{"compound": "a-HfO₂ (6.7 OH/nm²)", "system": "reaction O-H* + HfCp2Me2 → O-Hf(C5H5)2Me* + CH4 (HfCp2Me2 = bis(cyclopentadienyl)dimethylhafnium) at a full inhibitor layer of bis(dimethylamino)dimethylsilane (bound by SiMe2(NMe2)2 + H* → SiC4H12N* + C2H7N; 1.7 per nm²), less one molecule per cell,, slab cell with a surface area of 1.19 nm²", "method": "r2SCAN+rVV10", "remark": "one patch of a glass that a learned potential made", "d_TS(H–C), reacting atoms [Å]": 1.36, "d_TS(Hf–O), reacting atoms [Å]": 2.69, "d_TS(O–H), reacting atoms [Å]": 1.27, "d_TS(Hf–C), reacting atoms [Å]": 2.47}
{"compound": "a-SiO₂ (4.1 OH/nm²)", "system": "reaction O-H* + RuCp2 → O-Ru(C5H5)* + CpH (RuCp2 = bis(cyclopentadienyl)ruthenium) at a full inhibitor layer of trimethoxy(propyl)silane (bound by Si(nPr)(OMe)3 + H* → SiC5H13O2* + CH4O; 2.8 per nm²), less one molecule per cell,, slab cell with a surface area of 1.45 nm²", "method": "r2SCAN+rVV10", "remark": "one patch of a glass that a learned potential made; the slab has a lower form", "d_TS(H–C), reacting atoms [Å]": 1.40, "d_TS(Ru–O), reacting atoms [Å]": 3.33, "TS O–H distance (reacting, shortest of 3) [Å]": 0.98, "longest of the 3 reacting O–H distances at the transition state [Å]": 2.28, "TS Ru–C distance (reacting, shortest of 5) [Å]": 2.23, "longest of the 5 reacting Ru–C distances at the transition state [Å]": 2.95}